Simulation summary

r2SCAN+rVV10 gives Mg- and Ta-codoped o-Hf0.5Zr0.5O2 (Pca2₁), Mg at 3.12% and Ta at 6.25% of the cation sublattice (stress-free, Zr15Hf14Ta2MgO64 SQS supercell, one configuration) a mean Bader charge on Ta atoms of 3.04 e, a mean Bader charge on Hf atoms of 2.73 e, a mean Bader charge on Zr atoms of 2.69 e, a mean Bader charge on Mg atoms of 1.78 e and a mean Bader charge on O atoms of -1.35 e.

DD-PBE0 on HSE06 geometries gives Te on Si's site next to Te on Si's site in diamond cubic Si (Fd-3m) (charge +1, spin 1/2, about C3v symmetry, nucleus: Te with 3 Si at 2.56 to 2.57 Å, part of the defect, 2.56 Å from the atom with the most spin) (remark: probably depends on the cell's size) a Voronoi spin population of the atom of 0.029 electrons.

r2SCAN predicts that a Zn atom (bonded to 4 O; to 3 O without the defect; 3.58 Å from the defect) at an O vacancy (charge +2; the missing O was bonded to 2 Ga and 1 Zn; nearest metals Zn at 2.0 Å, Ga at 2.2 Å, Ga at 2.9 Å, Zn at 3.3 Å and Ga at 3.5 Å) in amorphous oxide of Ga and Zn in the atomic ratio 1:1 (remark: such values missed their lab check; a learned potential made the glass) has a ⁶⁷Zn C_Q of 42.6 MHz and an electric field gradient asymmetry parameter of 0.35.

HSE06 gives Al_Ge-F_O in α-quartz germanium dioxide (P3121) (charge -1, spin 1/2, about C1 symmetry, nucleus: Ge with 3 O at 1.79 Å, with the most spin) (remark: this charge is never the stable one; the isotropic part lacks core polarization) an isotropic ⁷³Ge hyperfine constant of -862 MHz and an anisotropic ⁷³Ge hyperfine coupling constant b (A∥ = a + 2b) of -17.1 MHz.